DFT-PBEsol run on SiSn (P63mc), (11-20) surface, 4.2 Å film, hydrogen-capped finished: surface energy referenced to the bulk and molecular H2 = 0.298 J m⁻²
DFT (LDA) run on Ge2 Si1 Sn1(0 0 1) slab (C2/m), 7.1 Å film, hydrogen-capped (remark: doubtful: it includes the strain energy of another functional's geometry) finished: surface energy referenced to the bulk and molecular H2 = 0.401 J m⁻²
DFT-PBE run on Ge1 Si1(1 0 0) slab (Iba2), 6.8 Å film, hydrogen-capped (remark: doubtful: it includes the strain energy of another functional's geometry) finished: surface energy referenced to the bulk and molecular H2 = 0.200 J m⁻²
DFT-PBE run on Ge1 Sn1(0001) slab (R-3m), 14.4 Å film, hydrogen-capped finished: surface energy referenced to the bulk and molecular H2 = 0.419 J m⁻²
RPBE run on Ge(0 0 1) slab, 13.0 Å film, hydrogen-capped (remark: doubtful: it includes the strain energy of another functional's geometry) finished: surface energy referenced to the bulk and molecular H2 = 0.701 J m⁻²
PET-OMat-S (machine-learned potential) run on Si(1 1 0) slab (Ia-3), 7.1 Å film, hydrogen-capped finished: surface energy referenced to the bulk and molecular H2 = 0.029 J m⁻²
DFT-PBEsol run on 4H-SiC(10-10) slab (P63mc), 10.7 Å film, hydrogen-capped finished: surface energy referenced to the bulk and molecular H2 = -0.018 J m⁻²
MACE-MPA-0 (machine-learned potential) run on GeSi5 (Imm2), (010) surface, 11.6 Å film, hydrogen-capped finished: surface energy referenced to the bulk and molecular H2 = 0.026 J m⁻²
PET-MAD-S 1.6 (machine-learned potential) run on SnGeSi4 (Imm2), (010) surface, 6.0 Å film, hydrogen-capped finished: surface energy referenced to the bulk and molecular H2 = 0.244 J m⁻²
DFT-PBEsol run on Ge1 Si7(0 1 0) slab (Cmm2), 4.7 Å film, hydrogen-capped (remark: doubtful: it includes the strain energy of another functional's geometry) finished: surface energy referenced to the bulk and molecular H2 = 0.414 J m⁻²
DFT-PBEsol run on alpha-Sn(1 1 0) slab, 9.2 Å film, hydrogen-capped finished: surface energy referenced to the bulk and molecular H2 = 0.473 J m⁻²
DFT-PBEsol run on Ge3 Si2 Sn1(11-20) slab (P3m1), 6.1 Å film, hydrogen-capped finished: surface energy referenced to the bulk and molecular H2 = 0.222 J m⁻²
DFT (LDA) run on Ge1 Si2 Sn1(11-20) slab (P3m1), 4.1 Å film, hydrogen-capped (remark: doubtful: it includes the strain energy of another functional's geometry) finished: surface energy referenced to the bulk and molecular H2 = 0.171 J m⁻²
DFT-PBEsol run on Sn3Si (P3m1), (11-20) surface, 8.8 Å film, hydrogen-capped finished: surface energy referenced to the bulk and molecular H2 = 0.311 J m⁻²
PET-MAD-S 1.6 (machine-learned potential) run on Ge2 Sn1(1 0 0) slab (C2/m), 18.9 Å film, hydrogen-capped finished: surface energy referenced to the bulk and molecular H2 = 0.522 J m⁻²
PET-MAD-S 1.6 (machine-learned potential) run on Ge1 Si3 Sn2(1 0 0) slab (Imm2), 6.2 Å film, hydrogen-capped finished: surface energy referenced to the bulk and molecular H2 = 0.351 J m⁻²
AM05 run on Si2 Sn1(1 0 1) slab (I41/amd), 4.0 Å film, hydrogen-capped (remark: doubtful: it includes the strain energy of another functional's geometry) finished: surface energy referenced to the bulk and molecular H2 = 0.142 J m⁻²
r²SCAN+rVV10 run on C(1 1 1) slab (Fd-3m), 22.6 Å film, hydrogen-capped (remark: doubtful: it includes the strain energy of another functional's geometry) finished: surface energy referenced to the bulk and molecular H2 = -0.696 J m⁻²
DFT (LDA) run on Ge5 Si1(1 0 0) slab (I-4m2), 4.0 Å film, hydrogen-capped (remark: doubtful: it includes the strain energy of another functional's geometry) finished: surface energy referenced to the bulk and molecular H2 = 0.142 J m⁻²
PET-OMat-S (machine-learned potential) run on Si3 Sn1(11-20) slab (R3m), 8.1 Å film, hydrogen-capped finished: surface energy referenced to the bulk and molecular H2 = 0.032 J m⁻²
DFT-PBE run on Ge2 Si1(11-20) slab (P3m1), 5.9 Å film, hydrogen-capped (remark: doubtful: it includes the strain energy of another functional's geometry) finished: surface energy referenced to the bulk and molecular H2 = 0.250 J m⁻²
DFT-r2SCAN run on wurtzite SnC (P63mc), (10-10) surface, 15.4 Å film, hydrogen-capped (remark: doubtful: it includes the strain energy of another functional's geometry) finished: surface energy referenced to the bulk and molecular H2 = -0.116 J m⁻²
DFT-PBEsol run on SiGeC2 (P-4m2), (100) surface, 4.7 Å film, hydrogen-capped finished: surface energy referenced to the bulk and molecular H2 = -0.195 J m⁻²
DFT-PBE run on Ge1 Si3(11-20) slab (P3m1), 11.7 Å film, hydrogen-capped finished: surface energy referenced to the bulk and molecular H2 = 0.177 J m⁻²
MACE-MPA-0 (machine-learned potential) run on Ge5Sn (I-4m2), (100) surface, 6.2 Å film, hydrogen-capped finished: surface energy referenced to the bulk and molecular H2 = 0.354 J m⁻²
RPBE run on Ge1 Si1 Sn2(11-20) slab (R3m), 8.6 Å film, hydrogen-capped (remark: doubtful: it includes the strain energy of another functional's geometry) finished: surface energy referenced to the bulk and molecular H2 = 0.339 J m⁻²
PET-OMat-S (machine-learned potential) run on Ge3 Sn1(0 0 1) slab (C2/m), 7.2 Å film, hydrogen-capped finished: surface energy referenced to the bulk and molecular H2 = 0.533 J m⁻²